Simulation summary

Ca1 Cu2 Ge1 (P6<sub>3</sub>/mmc) | PET-MAD-S 1.6 (machine-learned potential) | lowest optical phonon frequency at Γ (imaginary shown as negative): 45.88 cm^-1
TaAu2Cu (P4/mmm), (110) surface, 4.1 Å film | BLYP | theoretical band gap E<sub>g</sub>: 0.00 eV
MgHg3Se2Te2 (Pmm2), neutral Cu interstitial, 32-atom cell | r2SCAN | maximum atomic displacement in the host lattice: 0.223 Å
ilmenite-type CdSnO<sub>3</sub>, iridium on the cadmium site, 1 in 8 | r²SCAN+rVV10 | substitution energy E<sub>sub</sub>: 4.09 eV
Hf3VSe6Te2 (Pm), sheet, 2 layers | r2SCAN | theoretical band gap E<sub>g</sub>: 0.00 eV
Ga1 Ni1 Zn1 (P4<sub>2</sub>/mmc) | rMGGAC | density of states within about 0.4 eV of the Fermi energy: 0.361 states/eV per atom
Al4 Ge2 La3 (C2/m), (0 1 0)-oriented surface, 8.6 Å film | HSE06 | work function Φ: 3.91 eV
Co2 Mg3 Y2 (Cmmm), (1 0 0)-oriented surface, 5.6 Å film | PBEsol | work function Φ: 3.52 eV
Ag5 In1 Zn1 (P4/mmm), neutral silver vacancy (11-fold site), 28-atom cell, from the pure elements | MACE-MPA-0 (machine-learned potential) | energy of formation: 0.55 eV
Au3 Cu8 (C2/m), neutral copper vacancy (site 3 of 4), 33-atom cell | HSE06 | density of states within about 0.4 eV of the Fermi energy: 0.241 states/eV per atom
alpha-GeSe (Pnma) | r²SCAN+rVV10 | theoretical widest gap in the density of states around E<sub>F</sub>: 1.009 eV | theoretical ε(lowest unoccupied) − ε(highest occupied): 1.009 eV; vs experiment: band gap = 1.16 eV (orthorhombic)
Au1 Ir2 Zn4 (Cmmm) | LDA | density of states within about 0.4 eV of the Fermi energy: 0.298 states/eV per atom
Al10 Mn3 (P6<sub>3</sub>/mmc), rhenium on the manganese site, 1 in 6 | HSE06 | density of states within about 0.4 eV of the Fermi energy: 0.302 states/eV per atom | spin polarization near the Fermi level: -21.27 % | net spin magnetic moment per cell: 12.78 μ_B | largest atomic spin magnetic moment: 3.198 μ_B
ordered CoGe<sub>0.2</sub>Si<sub>0.8</sub> (P4/m), (1 1 0)-oriented surface, 18.1 Å film | PBEsol | density of states within about 0.2 eV of the Fermi energy: 0.502 states/eV per atom
V4 W5 (C2/m), (0 1 0)-oriented surface, 4.3 Å film | r2SCAN | work function Φ: 4.73 eV
Au1 Ba1 Ga2 Mg1 (Imm2), (1 0 0)-oriented surface, 4.5 Å film | HSE06 | density of states within about 0.2 eV of the Fermi energy: 0.381 states/eV per atom
Cu2 Sn1 Te3 (Cm), titanium on the tin site, 1 in 5 | r2SCAN | a-axis lattice constant: 7.463 Å | unit-cell edge length b: 12.94 Å | lattice parameter c: 4.319 Å | average bond length at the dopant site (4 nearest neighbors): 2.678 Å | relative change in volume per atom: -1.218 %
La3 N1 O1 S2 (C2/m) | r2SCAN | electron effective mass: 1.01 m_e
Au1 Ga1 Sc1 (P-6m2), cadmium on the gallium site, 1 in 12 | GAM (remark: doubtful: it includes the strain energy of another functional's geometry) | substitution energy E<sub>sub</sub>: 1.02 eV
Ca3Zr3Te3S2O16 (P1), close pair | HSE06 | theoretical widest gap in the density of states around E<sub>F</sub>: 2.027 eV | theoretical ε(lowest unoccupied) − ε(highest occupied): 2.027 eV | binding energy E<sub>b</sub> of the defect pair (negative for attraction): 0.241 eV
Cu1 Eu1 Ga3 (I4mm), (1 0 0)-oriented surface, 6.3 Å film | HISS (remark: not the ground state) | work function Φ: 3.98 eV
Ge1 O8 Zr3 (I-42m), strontium on the zirconium site (8-fold site), 1 in 6 | PBEsol | substitution energy E<sub>sub</sub>: 6.89 eV
Ag1 Au1 K2 Te2 (P-6m2), (11-20)-oriented surface, 9.4 Å film | PBEsol | surface energy σ: 0.35 J/m2
Au1 Cu1 Zr1 (I4mm) | PBEsol | density of states within about 0.2 eV of the Fermi energy: 0.542 states/eV per atom | ⟨v<sub>F</sub>⟩: 2.308 10⁵ m/s | Hill shear modulus: 37.50 GPa | isotropic Young's modulus in the Voigt–Reuss–Hill (VRH) scheme: 104.1 GPa | elastic stiffness c11: 163.7 GPa | elastic stiffness c12: 153.2 GPa
As2 Be1 Cs4 (R-3m) | HSE06 | V/N: 43.7 Å³ per atom
In1 La1 Ni2 (Pmma), lead on the indium site, 1 in 8 | HSE06 | density of states within about 0.4 eV of the Fermi energy: 0.424 states/eV per atom
Ca4RhPd3 (P4/mmm) | v2-sregTM | density of states within about 0.4 eV of the Fermi energy: 0.398 states/eV per atom
Al2Se2Te (I41md), Bi substituting for Se, 1 in 16 | r²SCAN+D4 | net spin magnetic moment per cell: 1 μ_B | largest atomic spin magnetic moment: 0.203 μ_B
orthorhombic InS (Pnnm), Ir substituting for In, 1 in 16 | r2SCAN (remark: doubtful: it includes the strain energy of another functional's geometry) | substitution energy E<sub>sub</sub>: 1.70 eV
As1 Ga3 P2 (P6<sub>3</sub>mc), cadmium on the gallium site (next to 1 As and 3 P), 1 in 24 | LDA (remark: doubtful: it includes the strain energy of another functional's geometry) | substitution energy E<sub>sub</sub>: 1.27 eV
Al5 Fe8 Ge2 Zn1 (I4mm), middle pair | r2SCAN | a-axis lattice constant: 5.698 Å | lattice parameter c: 23.27 Å | minimum Zn–Zn separation: 4.029 Å
Al2 B3 N6 Sc1 (Cm), oxygen on the nitrogen site (site 3 of 6), 8.33% O | PBEsol | a-axis lattice constant: 11.05 Å | unit-cell edge length b: 2.835 Å | lattice parameter c: 6.777 Å | average bond length at the dopant site (2 nearest neighbors): 1.629 Å | relative change in volume per atom: 0.716 %